CNC(CH3)NCO on Ir(111) by rev-vdW-DF2 → closest C(ads)–Ir(surf) contact 2.00 Å, closest N(ads)–Ir(surf) contact 2.04 Å, longest C-N bond length in the adsorbate 1.41 Å, adsorbate C–C bond length 1.49 Å, internal C-O bond length of the adsorbate 1.21 Å
CH2C(ads) on IrSi(011) (b < a < c setting) with outermost Si layer by rev-vdW-DF2 → closest C(ads)–Ir(surf) contact 1.97 Å, closest C(ads)–Si(surf) contact 2.03 Å, adsorbate C–C bond length 1.44 Å, internal C-H bond length of the adsorbate 1.10 Å